Calculated properties

With DD-r2SCAN, we obtain for cobalt in an interstitial position (Co_i) in monoclinic hafnia in P21/c (M_tot = 2 μ_B at q = +1, M_tot = 1 μ_B at q = 0, metastable state at q = 0) (remark: a lower electronic state was found; such values missed their lab check) a Franck-Condon photoionization energy for electron release from charge 0 of 2.27 eV.